Computed values

transition-state theory on rev-vdW-DF2//r2SCAN+rVV10 (no better than guessing on published processes) run on pristine Ru(0001) against a methylated amorphous SiO₂ model of SiOCH bearing 2.8 Si-CH₃ and 1.4 OH groups per nm², initial uptake of bis(ethylcyclopentadienyl)ruthenium after the inhibitor methoxytrimethylsilane (100 Pa; a layer with a one-molecule gap in each cell wherever it stays), precursor partial pressure 10 Pa (remark: this method missed its lab check on sticking probabilities; first steps on ideal surfaces, not a film's selectivity; one patch of a glass that a learned potential made; the slab may have a lower form; this approach missed its lab check on selectivity; uptake on Ru(0001) is rough; uptake on SiOCH may be too high) finished: orders of magnitude by which uptake on Ru(0001) is faster than on SiOCH at 250 °C = 13.6, orders of magnitude by which uptake on Ru(0001) is faster than on SiOCH at 350 °C = 10.7